Simulation summary

amorphous InGaZnO4, O atom (bonded to 1 In, 2 Ga and 1 Zn; 3.20 Å from the defect) at an O vacancy (charge +2; the missing O was bonded to 1 In, 1 Ga and 1 Zn; nearest metals Ga at 2.3 Å, In at 2.5 Å, Zn at 2.7 Å, Ga at 2.7 Å and Ga at 3.2 Å) by r²SCAN (remark: not checked against measurements; a learned potential made the glass; without the cell's charged background, about 0.2 eV higher per unit of positive charge; with the core hole its sign may differ) => initial-state O 1s binding energy relative to the average for oxygen in the defect-free film 0.64 eV, initial-state contribution to the O 1s binding energy shift, referenced to the same atom with no defect present 0.17 eV